Compound	Case	Theory	Remark	Base-10 logarithm of the per-site net rate in s⁻¹ at 150 °C, assuming no competing reactions	Base-10 logarithm of the per-site net rate in s⁻¹ at 250 °C, assuming no competing reactions	Base-10 logarithm of the per-site net rate in s⁻¹ at 350 °C, assuming no competing reactions
bare W(110) slab	reaction [C4H9S]* + Hf(OiPr)4 → OiPr* + [C4H9S]Hf(OiPr)3 (Hf(OiPr)4 = tetraisopropoxohafnium) at a full inhibitor layer of butanethiol (bound by BuSH → C4H9S* + ½ H2; 6.1 per nm²), at a gas pressure of 10 Pa, in a 1.48 nm² simulation cell	transition-state theory on r²SCAN+rVV10	not checked against measurements; a surface atom is drawn up, over an unknown barrier; an inhibitor lifts off the surface, over an unknown barrier; from a constrained structure, not a true saddle; the final products' energy is unknown; with estimated vibrations	-113.0	-92.5	-78.6